PBEsol gives La-P co-doped Pbcn HfO2 (3.12 cat.% La, 3.12 cat.% P) (fully relaxed, single Hf30LaPO64 SQS) (remark: not checked against measurements) a relative energy with respect to the ferroelectric Pca2_1 phase of 57.9 meV per formula unit.
ωB97M-V/SMD//B3LYP-D4 gives the aqueous cleavage of the Ge-Ge bond of Ge(OH)2F-GeH3 (a cluster model of germanium) by F⁻ (3 further explicit waters, etchant at 1 mol/L, associative path) (remark: this method missed its lab check; B3LYP-D4 and ωB97M-V disagree, so the saddle may be misplaced; a lower path may exist; ωB97M-V's barriers for Ge and SiGe are far above those from measured etch rates) a ΔG‡ component at 25 °C from the electronic energy in vacuum of -28.8 kJ mol⁻¹, a solvation contribution to the Gibbs free energy of activation (implicit solvent, 25 °C) of 94.5 kJ mol⁻¹, a vibrational zero-point term in the activation Gibbs energy at T = 25 °C of 10.9 kJ mol⁻¹, a finite-temperature enthalpy correction to the Gibbs free energy barrier (without ZPVE) at 25 °C of -6.0 kJ mol⁻¹ and an entropic barrier −TΔS‡ at 25 °C of 69.6 kJ mol⁻¹.
LAK on r2SCAN geometries gives an O atom (bonded to 3 In and 1 Ga; 3.10 Å from the defect) at an O vacancy holding one H (charge +1; as H on metal; the missing O was bonded to 2 In and 1 Ga; nearest metals In at 2.0 Å, Ga at 2.0 Å, In at 2.1 Å, Ga at 3.2 Å and Zn at 3.6 Å) in amorphous multicomponent oxide with In, Ga and Zn cations in a mole ratio of 2:1:2 (remark: such values missed their lab check; a learned potential made the glass; includes a lasting rearrangement of the glass) a ¹⁷O quadrupolar coupling constant C_Q of 2.60 MHz.
r2SCAN gives an H on metal at an O vacancy holding two H (charge +2) in amorphous Ga-Zn oxide (Ga:Zn = 1:1) (remark: such values missed their lab check, which had only other elements; a learned potential made the glass; some sites include a lasting rearrangement of the glass) a magnitude of the ²H NQCC C_Q, 8-site average of 0.074 MHz, a ²H C_Q magnitude (min. of 8 sites) of 0.055 MHz, a ²H nuclear quadrupole coupling constant C_Q (absolute value, maximum over 8 sites) of 0.111 MHz and a 1σ variation over 8 sites in the unsigned ²H NMR quadrupolar coupling C_Q of 0.016 MHz.
DD-r2SCAN predicts that the Ir interstitial (Ir_i) in GaAs (ground-state structure at each charge state q) has a lowest eigenvalue of the elastic dipole tensor in charge state 0 (positive for lattice expansion) of 6.0 eV, a second-largest principal component of the elastic dipole tensor for charge state 0 (positive if the defect expands the lattice) of 7.9 eV and a highest principal component of the elastic dipole tensor, P_max (charge state 0, positive for expansion of the host) of 12.2 eV.
LDA predicts that Lu-doped tetragonal (P42/nmc) HfO2 with Lu on 6.25% of cation sites and compensating vacancies on 1.56% of O sites (coherent with the (001) plane of the polar phase at +2% biaxial strain, in its own most stable orientation, one SQS supercell (Hf30Lu2O63)) (remark: the same calculation in r2SCAN+rVV10 missed its lab check; the tetragonal cell is distorted, and is tetragonal only on average) has an εr^S (static, mean) of 26.5, an out-of-plane static permittivity at fixed strain, fourfold axis in plane of 26.5, a lowest principal static dielectric constant at constant strain of 17.8, a middle principal static relative permittivity at fixed strain of 26.5 and a highest principal static relative permittivity at constant strain of 35.2.
ωB97M-V/SMD//B3LYP-D4 predicts that the reaction intermediate for aqueous wet-etch cleavage of the Al-P bond in AlCl2(H2O)-PH2, a cluster representing AlP, by acid hydrolysis with H3O⁺ (3 further explicit waters, etchant at 1 mol/L, hydrolysis; at this point: with the bond whole and no new group other than water on the metal) has an Al-P WBO (bond to leaving group) of 0.48, an IAO atomic charge at the Al centre of 1.10 e and an IAO partial charge of the leaving phosphorus atom of 0.24 e.
RPBE on r2SCAN geometries gives Os on Ir's site in IrO2 [P42/mnm] (rich limits set by the pure elements or spontaneous vacancies, ignoring other compounds) (remark: not checked against measurements) a dissolution energy of Os from bulk Os (Ir-rich) of -0.52 eV and a dissolution energy of Os from bulk Os (O-rich) of -2.35 eV.
HISS gives a Ni dopant on a Zr site (NiZr) in monoclinic ZrO2 (spin state with total moment 1 μB for defect charge -1 and 2 μB for defect charge -2) (remark: such values missed their lab check) a photoluminescence linewidth at 0 K for recombination of a conduction-band electron with the defect in charge state -1 of 0.67 eV.
PBE0-D3(BJ)//ωB97X-D3(BJ) predicts that the gas-phase dissociative ionization e⁻ + Cu(acac)(PMe3) → Cu(acac)⁺ + PMe3 + 2 e⁻ (acac: acetylacetonato) (remark: not checked against measurements; the double hybrid and the other functionals disagree) has a thermodynamic threshold (T = 0 K) of 9.35 eV.
HSE06 gives an O vacancy defect near the interface of an amorphous SiO2 film with a β-Ga2O3(-201) substrate (distance to interface 1 = 5.7 Å, in a-SiO2, Si coordination number 2) (remark: one site in one model; not converged with the cell's size; this method missed its lab check) an E(+2/0) − EV(β-Ga2O3) of 1.82 eV, a transition level below conduction band of β-Ga2O3 (+2/0) of 2.37 eV, an E(+2/0) − EV, with EV of amorphous SiO2 of 2.51 eV and an EC − Et (+2/0, a-SiO2) of 4.96 eV.
harmonic transition-state theory on r2SCAN+rVV10//rev-vdW-DF2 gives the reaction Mo(NH2)Br3* + H* → Mo(NH2)Br2* + HBr* on Mo/N-terminated β-Mo2N(001) (remark: the same calculation in rev-vdW-DF2 missed its lab check on barriers; the path's real top is probably higher; only an estimate, as no saddle converged) a log10 of the reverse rate constant in s⁻¹ at 300 °C, per site at unit coverages of 8.4.
r2SCAN+rVV10 predicts that the reaction O-Ni(C5H5)* + H2O + H2O → O-Ni(OH)* + CpH + H2O (co-reactant's ligand exchange; following O-H* + NiCp2 → O-Ni(C5H5)* + CpH; the grafted Ni is bonded to one O of the surface) on α-cristobalite SiO2(101) with 4.9 single silanols per nm² (1.63 nm² cell) has a product-state bond length of the newly formed Ni–O bond of 1.81 Å.
rev-vdW-DF2 gives the band of the bend of NH bonded to two Si (5 modes per cell) at the reacting site before the step N-H* + HfCl4 → N-HfCl3* + HCl on β-Si3N4(10-10) surface terminated with 4.5 NH2 and 4.5 NH per nm² (1.3 nm² surface cell) (remark: not checked against measurements) an out-of-plane IR intensity per cell of 2.2 km/mol.
r2SCAN gives a Zn atom (neighbours O at 1.87, 1.93 and 1.99 Å; nearest metal Ga at 3.06 Å; 2.1 Å from the defect) at an O vacancy with one H 3.0 Å away (charge 0; as H on metal; the missing O was bonded to 2 Ga and 1 Zn; the metals nearest to the vacant site are Zn at 2.1 Å, In at 2.1 Å, In at 2.5 Å, Ga at 3.2 Å and Ga at 3.6 Å) in amorphous In-Ga-Zn oxide (In:Ga:Zn = 2:3:1) (remark: a learned potential made the glass; this form is never the stable one in HSE06) a spin-up minus spin-down s-electron count in the atomic PAW sphere of 0.006 electrons, a np↑ − np↓ within the atomic PAW sphere of 0.012 electrons and a d spin density integrated over the atom's PAW sphere of 0.012 electrons.
DD-PBE0 on HSE06 geometries predicts that the Ga–S complex (GaSi–SC) in 4H-SiC (4H polytype, charge 0, spin 1/2, on the hexagonal site of C and the hexagonal site of Si, about C1 symmetry, nucleus: S with 3 Si at 2.16 to 2.19 Å and 1 Ga at 2.28 Å, part of the defect, 2.19 Å from the atom with the most spin) (remark: may not be the lowest state of this charge; the cell is far too small for this state; sensitive to the k-mesh) has a ³³S quadrupolar coupling constant CQ of 6.32 MHz and a net unpaired spin inside the atomic Voronoi polyhedron of 0.025 electrons.
r2SCAN-D4/SMD//B3LYP-D4 gives aqueous silicon–silicon bond oxidation in the Si(OH)3–SiF3 cluster model of Si with peracetic acid as the oxidizer (extra explicit H2O: 3, etchant: 1 mol/L, reaction type: multistep oxidation) (remark: this method missed its lab check; the change with temperature is unreliable) a log10 of the reaction rate per bond in 1/s from the Eyring equation at 80 °C with 1 M etchant of 9.4.
rev-vdW-DF2 predicts that the band of the rock of CH3 bonded to Mo and Si (the 2nd highest in wavenumber of 3 such; 2 modes per cell) at the reacting site before the step Cl* + SiMe3* → SiMe3Cl (earlier: SiMe3Cl dissociates at its bond to Cl) on Mo(110) (clean) (1.1 nm² surface cell) (remark: not checked against measurements) has an out-of-plane IR intensity per cell of 0.3 km/mol.
DD-RSH-CAM predicts that interstitial K in cubic BAs [F-43m] (remark: the carriers may be the host's own; a lower state may be missing; a further charge may be stable; this method missed its lab check) has an only thermodynamically stable charge state of 1 e.
HSE06 gives an added P atom (bonded to 1 O at 1.66 Å, 1 Si at 2.29 Å and 1 Ge at 2.34 Å; 0.5 Å into the Si0.5Ge0.5 from the Si0.5Ge0.5/SiO2 interface at the channel's upper face) at a Si dangling bond (backed by one Ge, one O and one Si) with P in place of the Si (charge 0; 0.5 Å into the Si0.5Ge0.5 from the Si0.5Ge0.5/SiO2 interface at the channel's upper face) in a stack of HfO2/SiO2 on (001) Si0.5Ge0.5 coherently strained to silicon (remark: one small model of the interface; the alloy is an ordered stand-in) an IAO-derived net atomic charge q(P) in the ground state of 0.36 e.
RPBE//rev-vdW-DF2 gives Ta(CH3)2(NH)Cl2* dissociation to Ta(CH3)2NCl2* + H* over ε-TaN(10-11) with N termination (remark: the barrier may be far too high, as the path may not begin at the reactant's lowest pose) an energy barrier for the surface reaction from the adsorbed initial state of 1.10 eV.
ωB97M-V/SMD//B3LYP-D4 predicts that the Ga(OH)2(H2O)-PH2 + Br2 intermediate of aqueous Ga-P bond oxidation (cluster model of GaP) (3 further explicit waters, etchant at 1 mol/L, multistep oxidation; at this point: with the bond whole and no new group other than water on the metal after the oxidant has split) has a Ga-P WBO (bond to leaving group) of 0.30, an IAO atomic charge at the Ga centre of 1.23 e and an IAO partial charge of the leaving phosphorus atom of 0.34 e.
rev-vdW-DF2 gives Zr(MeCp)2(CH3) adsorbed on Al-terminated D023-ZrAl3(110) (remark: this method missed its lab check; some starts fell apart, so it may be short-lived) a reaction energy of formation from solid zirconium, gaseous CH4 and gaseous H2 of 9.90 eV.
PBEsol gives CoFe [Pm-3m] (pure shear stress on the (112) plane in the [-1-11] direction) a stiffness of the softest long-wavelength acoustic mode at a shear strain of 14% of 22.9 GPa.
r2SCAN gives a Zn atom (neighbours O at 1.91, 2.01 and 2.13 Å; H at 1.63 Å; nearest metal Zn at 2.69 Å; 1.63 Å from the defect) at an O vacancy holding one H (charge -1; as H on metal; the missing O was bonded to 1 Ga and 2 Zn; nearest metals Ga at 1.5 Å, Zn at 1.5 Å, Zn at 1.9 Å, Zn at 3.1 Å and Zn at 3.2 Å) in amorphous GaZnO_x (Ga/Zn = 1/5) (remark: such values missed their lab check; a learned potential made the glass; it may ionize in a larger cell; metals trap two of the electrons, and in HSE06 such forms are almost never as stable as charge +1) a nuclear quadrupole coupling constant C_Q of ⁶⁷Zn of 25.3 MHz and an EFG asymmetry parameter η of 0.51.
r2SCAN ΔSCF on HSE06 geometries predicts that a Ga atom (bonded to 1 O at 1.81 Å and 3 N at 1.85 to 2.00 Å; 1.8 Å from the defect's centre; 0.8 Å into the GaN from the interface) at an N dangling bond (backed by three Ga) (charge -1; 0.8 Å into the GaN from the interface) in a stack of SiO2 on GaN(1-100) (remark: atoms' shifts narrowly missed their lab check; one small model of the interface) has a ΔBE(Ga 2p) vs. the interior average of defect-free GaN of -1.06 eV.
r2SCAN predicts that an O atom (bonded to 3 In and 1 Zn; 3.16 Å from the defect) at an O vacancy holding two H (charge 0; as two H on metals; the missing O was bonded to 2 In and 2 Zn; nearest metals In at 2.1 Å, Zn at 2.2 Å, Zn at 2.4 Å, In at 2.8 Å and Zn at 3.0 Å) in amorphous InZnO_x (In/Zn = 1/2) (remark: not checked against measurements; a learned potential made the glass; includes a lasting rearrangement of the glass; with the core hole its sign may differ) has an initial-state ΔBE(O 1s) vs. the O mean in the defect-free film of 0.55 eV and an O 1s binding energy shift without final-state effects, relative to the same atom in the absence of the defect of -0.11 eV.
HSE06 gives Ti on Hf's site next to interstitial H in HfZrO4 [Pc] (polar orthorhombic phase, Hf and Zr in alternate (001) planes, charge -2, spin 1/2, about C1 symmetry, nucleus: Hf with 1 H at 1.98 Å and 7 O at 2.06 to 2.49 Å, 3.61 Å from the atom with the most spin) (remark: hardly checked against measurements for such a metal; the isotropic part lacks core polarization) an isotropic component of the ¹⁷⁷Hf hyperfine tensor of 0.34 MHz and a ¹⁷⁷Hf anisotropic hyperfine parameter b (A∥ = a + 2b) of 0.09 MHz.
r2SCAN+rVV10 gives the reaction Si-O + CH3OH → Si-OCH3 + H-O of one molecule with one Si-O bond in silicon oxycarbide (amorphous, 9 at% C, 0 at% H, model formula Si42C10O64) (at one 1.68 Å bond picked for a low product, with the attacked Si bonded to 3 O and 1 C, and the leaving O to 2 Si at an angle of 125° to the bond, before the molecule comes) (remark: the glass is a bond-switching model) an attacked-Si Bader charge of 3.14 e and a Bader charge on the leaving O atom of -1.61 e.
r2SCAN+rVV10 gives a C atom (in C4H10Ga; bonded to 2 H, C and Ga; one of 2 alike) of reacted GaEt3 (split into C4H10Ga (on O) and C2H5 (on Zn)) on hydroxylated wurtzite ZnO(0001), with 5.6 bridging OH per nm² (coverage 0.92 per nm²) (remark: the slab has an unscreened polarization field; other products may be lower) a smallest bonded C–H distance of 1.09 Å, a longest C–H bond of 1.10 Å, a bond distance R(C–C) of 1.53 Å, a d(C–Ga) of 1.98 Å and a z coordinate relative to the highest non-hydrogen atom of the slab without adsorbate of 3.4 Å.
PBEsol on r2SCAN+rVV10 geometries gives the W/o-Hf0.5Zr0.5O2/W stack in short circuit ((001)-oriented Pca2_1 film, (110)-oriented metal) (8 cation planes thick, ordered alloy, bcc W strained to fit the film, abrupt single-domain model, polarization counted from cubic fluorite, with Mo in place of all the outermost cations and 1 O added for each outermost cation at its top interface, polarized away from the top interface) (remark: the same calculation in HSE06 missed its lab check; sensitive to spin) a φBn at the interface where P points from the electrode into the film of 1.91 eV, an electron Schottky barrier height with polarization pointing toward the interface of 1.74 eV, a φBp at the interface where P points from the electrode into the film of 2.16 eV and a hole barrier height for polarization directed toward the interface of 2.32 eV.
LAK on r2SCAN geometries predicts that an O atom (bonded to 1 In and 2 Ga; 2.86 Å from the defect) at interstitial H (charge -1; as H on metal; nearest metals Ga at 1.6 Å, Ga at 2.2 Å, Ga at 2.6 Å, In at 2.8 Å and Ga at 3.1 Å) in amorphous In-Ga oxide (In:Ga = 1:2) (remark: such values missed their lab check; a learned potential made the glass; usually not the lowest form at this charge) has a ¹⁷O quadrupolar coupling constant C_Q of 3.94 MHz.